DFT results

GGA-PBEsol gives hexagonal Na$_{3}$P (No. 194) a ΔH$_{f}$ of -0.3 eV atom⁻¹. When Na3P (P63/mmc) is measured, the formation enthalpy is -32 kcal/mol (Na3As type).

r²SCAN gives IrLiS$_{2}$ (No. 166) a computed lowest direct bandgap of 1.447 eV.